Calculated properties

adsorbed fluorine atom on Si-terminated TiSi₂(111) (C54 phase) in the presence of 17.6 preadsorbed Si atoms per nm², surface cell area 1.36 nm² / rev-vdW-DF2 (remark: the surface itself rearranges; the layer rearranges into a lower form than its reference; the layer has a lower arrangement that the search missed; the search may have missed a lower arrangement of the layer) / net adsorbate charge (Bader partitioning of the electron density) -0.87 e / adsorption-induced work function change 0.22 eV / top harmonic vibrational frequency of the adsorbed species 612 cm-1
CHOH adsorbed on the Ni/Si-terminated NiSi(111) surface / rev-vdW-DF2 / net adsorbate charge (Bader partitioning of the electron density) -1.40 e / work function shift on adsorption at 1 adsorbate per 1.16 nm² -0.48 eV / top harmonic vibrational frequency of the adsorbed species 3471 cm-1
CCCHCO adsorbed on the W(110) surface / rev-vdW-DF2 / net adsorbate charge (Bader partitioning of the electron density) -2.34 e / work function shift on adsorption at 1 adsorbate per 1.14 nm² 0.03 eV / top harmonic vibrational frequency of the adsorbed species 3038 cm-1
SiMe3Cl adsorbed on Co(0001), with a full layer of H in fcc hollows, coverage 1.19 per nm², intact / r2SCAN+rVV10 / Bader net charge on the adsorbed molecule or its fragments -0.01 e / work function change upon adsorption -0.45 eV / adsorbate spin magnetic moment from Hirshfeld partitioning (absolute value) 0.00 Bohr magnetons
CH₃CH(CH₃)NCCH₃ adsorbed on the Al/Ni-terminated NiAl(110) surface / rev-vdW-DF2 / net adsorbate charge (Bader partitioning of the electron density) -0.60 e / work function shift on adsorption at 1 adsorbate per 0.94 nm² -1.06 eV / top harmonic vibrational frequency of the adsorbed species 3037 cm-1
Ir(PF₃)₃ adsorbed on the Ir(111) surface / rev-vdW-DF2 (remark: some starts fell apart, so it may be short-lived) / net adsorbate charge (Bader partitioning of the electron density) 0.14 e / work function shift on adsorption at 1 adsorbate per 1.61 nm² -0.25 eV / top harmonic vibrational frequency of the adsorbed species 870 cm-1
SiFN(CH3)2 adsorbed on Si-terminated PtSi(011) (axes b < a < c) / rev-vdW-DF2 / net adsorbate charge (Bader partitioning of the electron density) 0.46 e / work function shift on adsorption at 1 adsorbate per 1.58 nm² -0.62 eV / top harmonic vibrational frequency of the adsorbed species 3035 cm-1
atomic Co adsorbed on Co/Si-terminated CoSi(100) precovered with 8.5 SiCl per nm², surface cell area 1.17 nm² / rev-vdW-DF2 (remark: the layer rearranges into a higher form than its reference, and a lower one may exist; the search may have missed a lower arrangement of the layer) / net adsorbate charge (Bader partitioning of the electron density) -0.84 e / adsorption-induced work function change -0.05 eV / top harmonic vibrational frequency of the adsorbed species 322 cm-1